First-principles data

At the PBEsol on HSE06 geometries level, Cr on Ga's site in wurtzite GaN (P63mc) (charge 0, spin 3/2, about C1 symmetry, nucleus: Ga with 4 N at 1.94 to 1.96 Å, 3.16 Å from the atom with the most spin) (remark: the isotropic part lacks core polarization) shows an isotropic hyperfine parameter a(⁶⁹Ga) of 25.9 MHz and an anisotropic part (A∥ − a_iso)/2 of the ⁶⁹Ga hyperfine interaction of 1.05 MHz.
According to DD-PBE0 on HSE06 geometries, the complex formed by nitrogen replacing oxygen and nitrogen replacing oxygen (N_O–N_O) in beta-Ga₂O₃ (charge +1, spin 1/2, on the O site with 3 Ga at a mean 1.87 Å and the O site with 3 Ga at a mean 1.87 Å, about C2h symmetry, nucleus: Ga with 3 O at 1.82 to 1.87 Å and 1 N at 1.97 Å, 1.97 Å from the atom with the most spin, mean of 4 alike) (remark: this charge is never the stable one; the isotropic part lacks core polarization) has an isotropic hyperfine parameter a(⁶⁹Ga) of -9.48 MHz and an anisotropic part (A∥ − a_iso)/2 of the ⁶⁹Ga hyperfine interaction of 5.98 MHz.
At the r²SCAN on HSE06 geometries level, the complex formed by the fluorine interstitial and the fluorine interstitial (Fᵢ–Fᵢ) in monoclinic InGaZnO₄ (P2/m) (Ga and Zn ordered in rows, charge -1, spin 1/2, about Cs symmetry, nucleus: Ga with 1 F at 1.89 Å and 5 O at 1.91 to 2.11 Å, 1.91 Å from the atom with the most spin, mean of 2 alike) (remark: this charge is never the stable one; the isotropic part lacks core polarization; in a test radical the isotropic part was over 25% off the all-electron value) shows an isotropic hyperfine parameter a(⁶⁹Ga) of -70.6 MHz and an anisotropic part (A∥ − a_iso)/2 of the ⁶⁹Ga hyperfine interaction of -0.41 MHz.
At the PBEsol on HSE06 geometries level, a vacancy of Ga in zinc-blende GaP (F-43m) (charge -1, spin 1, about C3v symmetry, nucleus: Ga with 4 P at 2.36 to 2.39 Å, 2.36 Å from the atom with the most spin, mean of 6 alike) (remark: the isotropic part lacks core polarization) shows an isotropic hyperfine parameter a(⁶⁹Ga) of -2.67 MHz and an anisotropic part (A∥ − a_iso)/2 of the ⁶⁹Ga hyperfine interaction of 2.68 MHz.
At the PBEsol on HSE06 geometries level, the complex formed by gallium replacing silicon and boron replacing silicon (Ga_Si–B_Si) in alpha-quartz SiO₂ (charge -1, spin 1/2, about C1 symmetry, nucleus: Ga with 4 O at 1.78 to 1.91 Å, part of the defect, 1.91 Å from the atom with the most spin) (remark: the isotropic part lacks core polarization) shows an isotropic hyperfine parameter a(⁶⁹Ga) of -73.8 MHz and an anisotropic part (A∥ − a_iso)/2 of the ⁶⁹Ga hyperfine interaction of 1.80 MHz.